Calculations on a (100)-oriented CaNi₄P₃ surface (Pnma) (spin-unpolarized) with r2SCAN meta-GGA yield a surface energy γ of 0.79 J/m². With r2SCAN meta-GGA, we obtain for FeCoB₂ (P2₁/m) a net spin moment of 0.00 Bohr magnetons per atom. Calculations on a (210)-oriented cubic perovskite strontium metasilicate surface with r2SCAN meta-GGA yield a surface energy γ of 0.59 J/m². Calculations on a (104)-oriented PrMnCoSi₂ surface (I4̄m2) with r2SCAN meta-GGA yield a surface energy γ of 1.52 J/m². Calculations on RbCu₄S₃ (P4/mmm) with r2SCAN meta-GGA yield a rigidity modulus of 23 GPa and an E-modulus of 59 GPa. With r2SCAN meta-GGA, we obtain for a (0001)-oriented K₃Cu₃P₂ surface (R3̄m) an ionization potential (IP) of 2.01 eV. Calculations on Fe₁₃Ti₇O₃₀ (P1) with r2SCAN meta-GGA yield a theoretical band-gap energy of 0.00 eV. Calculations on Cu₂ZnGeTeS₃ (P1) with r2SCAN+rVV10 yield a ρ_calc of 5.02 g/cm³, an energy above the lowest-energy combination of other phases of 48 meV atom⁻¹ and an E_coh of 3.66 eV per atom. Calculations on Ni4(PO4)3 (I-42d) with r2SCAN+U yield a ρ_calc of 4.45 g/cm³, an energy above the lowest-energy combination of other phases of 42 meV atom⁻¹ and a total DOS at the Fermi energy of 0.36 per eV per atom. Calculations on a (111)-oriented half-Heusler VRuSb surface with r2SCAN meta-GGA (remark: may be polar) yield a surface energy γ of 1.87 J/m². Calculations on potassium pentafluorobismuthate(III) (Pnma) with HSE06 hybrid DFT yield a theoretical lowest direct bandgap of 6.13 eV. With r2SCAN meta-GGA, we obtain for NaBaBO3 (C2/m) a net spin moment of 0.00 Bohr magnetons per atom. With PBEsol+DMFT at 600 K with a fixed double counting, paramagnetic, we obtain for Sc₃MnNi₈ (R3m) a band gap of the paramagnetic state from DMFT of 0.0 eV, a largest single-axis instantaneous local moment from dynamical mean-field theory of 3.85 μ_B and a largest long-lived local moment along one axis in paramagnetic DMFT of 3.74 μ_B. Calculations on BaIn2Sb4 (Pnma) (element: Sb) with r2SCAN meta-GGA yield an average screening contribution to the Sb 3d5/2 shift of 0.20 eV. With r2SCAN meta-GGA, we obtain for ErCo₃Ga₂ (P6/mmm) a rigidity modulus of 62 GPa and an E-modulus of 162 GPa. With r2SCAN+D4, we obtain for the (11-1) surface of P4O3S6 (P21/m) a surface energy γ of 0.13 J/m².